Computed values

compound, space group, case, theory, calculated minimum direct energy gap [eV]
rhombohedral La2PbHfO6, R-3, external pressure of 1.5 GPa, rev-vdW-DF2, 2.568
Hf3Si3N8, R3, -, PBEsol, 2.715